First-principles data

[DFT-PBEsol] orthorhombic La2RhPtGa6 (space group Amm2, #38): formation energy from the elements = -0.8 eV per atom
[PET-OMat-S (machine-learned potential)] cubic Sc2NiAg (space group Fm-3m, #225): formation energy from the elements = -0.3 eV per atom
[DFT-HSE06] monoclinic Pb4CdTe3Se2 (space group C2/m, #12): formation energy from the elements = -0.5 eV per atom
[DFT-HSE06] LiYSe2 (space group P4/mmm): formation energy from the elements = -1.8 eV per atom
[DFT-r2SCAN] monoclinic Au2AsPSe8 (space group C2, #5): formation energy from the elements = 0.0 eV per atom
[DFT-HSE06] NbAu2Ag (space group P4/mmm): formation energy from the elements = -0.1 eV per atom
[r2SCAN+D3(BJ)] tetragonal K2InH5 (space group P4/mmm, #123): formation energy from the elements = -0.1 eV per atom
[vdW-DF-cx] CaSnF6 (space group Fm-3m): formation energy from the elements = -3.0 eV per atom
[PET-OMAD-S (machine-learned potential)] orthorhombic GaB4P4Sb (space group Imm2, #44): formation energy from the elements = -0.1 eV per atom
[GAM] TiHf3B4 (space group Pmm2): formation energy from the elements = -0.8 eV per atom
[DFT-PBEsol] rhombohedral HfZrSnSe6 (space group R3, #146) (remark: doubtful: it includes the strain energy of another functional's geometry): formation energy from the elements = -0.9 eV per atom
[MS1] Ta2CB (space group P-6m2): formation energy from the elements = -0.2 eV per atom